First-principles data

## anatase TiO2 in I41/amd, Ni on Ti's site, charge +1, spin 1/2, about Cs symmetry, nucleus: Ti with 6 O at 1.87 to 2.39 Å, 2.39 Å from the atom with the most spin
HSE06 results
remark: hardly checked against measurements for such a metal; a lower, rearranged state exists
A_iso(⁴⁷Ti): 1.28 MHz
⁴⁷Ti anisotropic hyperfine coupling b (A∥ = a + 2b): 0.02 MHz

## ferroelectric orthorhombic hafnium dioxide, Si_Hf-Ti_Hf associate, charge -3, spin 3/2, about C1 symmetry, nucleus: Ti with 7 O at 2.19 to 2.40 Å, part of the defect and with the most spin
DD-PBE0 on HSE06 geometries results
remark: transition-metal guests' couplings missed their lab check; a state with opposed spins is lower; the ground state is unsure; much of the isotropic part may be the PAW potential's error; the electron may be partly the host's own; the orbital term is left out, and may be large
A_iso(⁴⁷Ti): 26.5 MHz

## aluminium nitride, Ti_Al-H_i associate, charge +1, spin 1/2, about Cs symmetry, nucleus: Ti with 4 N at 1.94 to 2.14 Å, part of the defect and with the most spin
HSE06 results
remark: transition-metal guests' couplings missed their lab check; this charge is never the stable one; much of the isotropic part may be the PAW potential's error; the orbital term is left out, and may be large
A_iso(⁴⁷Ti): 41.5 MHz